Simulation summary

Within r2SCAN, LiLu2Mg2AsS4 in C2/m is found to have a B0 of 68 GPa.
Within r2SCAN, YBiGaSbO7 in Ima2 is found to have a B0 of 153 GPa.